First-principles data

compound, case, theory, remark, activation energy Ea measured from the adsorbed state [eV], ΔE‡ relative to separated reactants [eV], E(TS) − E(adsorbed products) [eV]
"SiO2(101) (α-cristobalite, 4.9 single silanols/nm²)", "reaction O-W(NtBu)2(NMe2)* + H2 → O-WH(NtBu)2* + HNMe2 (co-reactant's ligand exchange; following O-H* + W(NtBu)2(NMe2)2 → O-W(NtBu)2(NMe2)* + HNMe2; the grafted W is bonded to one O of the surface), 1.63 nm² cell", r²SCAN+rVV10, this method missed its lab check on barriers, 1.34, 1.26, 1.60